compound & symmetry & method & remark & mixing energy relative to HfRu and AlRu in the Pm-3m structure [meV/atom] \\
\hline
AlHf$_{2}$Ru$_{3}$ & #164 & PBE & doubtful: it includes the strain energy of another functional's geometry & -23.13 \\